Simulation summary

HSE06 hybrid DFT gives ScAlN2 [Pna21] a calculated least direct gap of 4.26 eV. HSE06 hybrid DFT gives LaOS [Cmce] a calculated least direct gap of 3.08 eV.